Calculated properties

Q: What does r2SCAN give for YMnCoGe2 in I-4m2?
A: The volume is 16.8 Å³/atom.

Task: estimate the r²SCAN+U result for monoclinic SnCrZnF6 in Cc.
Answer: mean Bader basin volume (Zn) 9.9 Å³, mean Bader basin volume (Cr) 12.5 Å³, mean Bader basin volume (Sn) 22.2 Å³ and mean Bader basin volume (F) 15.5 Å³

Q: What does r2SCAN give for triclinic VCuBi2O7 in P-1?
A: The gap slope with pressure is -0.6 meV/GPa, the calculated gap slope with log volume is 0.04 eV, the calculated least direct gap slope with log volume is 0.55 eV and the hydrostatic bulk modulus is 64.6 GPa.

Task: estimate the r2SCAN result for orthorhombic Al4Au3Np2Si2 in Cmmm.
Answer: mean Bader basin volume (Np) 22.1 Å³, mean Bader basin volume (Au) 33.5 Å³, mean Bader basin volume (Al) 7.8 Å³ and mean Bader basin volume (Si) 19.2 Å³